{"formula": "2H-WSe2", "sg": "P63/mmc", "case": "neutral W vacancy, W-rich", "xc": "r2SCAN+rVV10", "energy of formation [eV]": 5.43}